First-principles data

With DFT-LDA, we obtain for W2Mo2S3Se5 in P3m1 (-1% biaxial strain in the (0001) plane) a calculated smallest direct gap of 1.236 eV.
Calculations on Cd2STe in P4/mmm, #123 with PBEsol+U yield a density of states within about 0.2 eV of the Fermi level of 0.222 states/eV per atom and a mean Fermi velocity of 5.493 10⁵ m/s.